Computed values

Q: What does transition-state theory on RPBE//r2SCAN+rVV10 give for the etch step (*Si)CF3 + HF(g) → *SiF + CHF3(g) (HF breaking the last C-Si back bond; once the site has reacted with 2 F2; C in place of the reacting Si atom) on Si(100)-(2×1), with one F on each dimer atom (1.18 nm² cell) (remark: r2SCAN+rVV10 missed its lab check on barriers)?
A: The log10(r/s⁻¹) for barrier crossing per vacant site from the gas at 1 Torr and 25 °C is -28.8, the log10(r/s⁻¹) for barrier crossing per vacant site from the gas at 1 Torr and 250 °C is -15.0 and the log10(r/s⁻¹) for barrier crossing per vacant site from the gas at 1 Torr and 600 °C is -7.6.

Q: What does transition-state theory on r2SCAN+rVV10 give for the etch step (*O)2SiF2 + PF3(g) → (*O)SiF3 + *OPF2 (PF3 breaking the Si-O back bond; once the site has reacted with 1 HF) on amorphous SiO₂ with a surface OH density of 4.1 nm⁻² (at the silicon atom that originally has 1.57 and 1.58 Å Si-F bonds and 1.60 and 1.61 Å Si-O bonds, losing the 1.61 Å bond, 1.45 nm² per cell) (remark: this method missed its lab check on barriers; one patch of a glass that a learned potential made; one site of one small amorphous model; the surface is metastable, as it has a lower form)?
A: The log10(r/s⁻¹) for barrier crossing per vacant site from the gas at 1 Torr and 25 °C is -23.8, the log10(r/s⁻¹) for barrier crossing per vacant site from the gas at 1 Torr and 250 °C is -13.3, the log10(r/s⁻¹) for barrier crossing per vacant site from the gas at 1 Torr and 600 °C is -7.5, the log10 of the rate constant in s⁻¹ for reaction from the adsorbed state at 25 °C is -21.7, the log10 of the rate constant in s⁻¹ for reaction from the adsorbed state at 250 °C is -7.6 and the log10 of the rate constant in s⁻¹ for reaction from the adsorbed state at 600 °C is -0.1.

Q: What does transition-state theory on rev-vdW-DF2//r2SCAN+rVV10 give for the reaction C3H8(g) → CH(CH3)2* + H* (dissociative adsorption) at two neighbouring top atoms (bare C and bare C) on 4H-SiC (0001̄) surface with the remaining sites H-covered (0.98 nm² surface cell) (remark: r2SCAN+rVV10 missed its lab check on barriers; a lower path may exist; a spin crossing wasn't calculated)?
A: The log10(rate/s⁻¹) per free site from the gas at 1 Torr, 1100 °C is 2.6, the log10(rate/s⁻¹) per free site from the gas at 1 Torr, 1350 °C is 2.7 and the log10(rate/s⁻¹) per free site from the gas at 1 Torr, 1600 °C is 2.8.

Q: What does transition-state theory on rev-vdW-DF2//r2SCAN+rVV10 give for the etch step (*Ge)(*GeCl)(*Si)SiCl + Cl2(g) → (*Ge)(*Si)SiCl2 + *GeCl2 (Cl2 breaking the Si-Ge dimer bond) on Si₀.₅Ge₀.₅(100)-(2×1) slab with every dimer atom bonded to a single Cl (1.22 nm² surface cell) (remark: r2SCAN+rVV10 missed its lab check on barriers; a lower path may exist; one random arrangement of the alloy)?
A: The log10(rate/s⁻¹) per free site, from the gas at 1 Torr and 25 °C is -11.1, the log10(rate/s⁻¹) per free site, from the gas at 1 Torr and 250 °C is -5.5, the log10(rate/s⁻¹) per free site, from the gas at 1 Torr and 600 °C is -2.3, the log10 of the rate constant (s⁻¹) from the adsorbed state at 25 °C is -4.1 and the log10 of the rate constant (s⁻¹) from the adsorbed state at 250 °C is 2.5.